Computed values

sX-LDA gives ZnCdSn2Sb4 (I-4, tetragonal) an alloy formation enthalpy from the I-42d parent compounds ZnSnSb2 and CdSnSb2 of 4.181 meV per atom.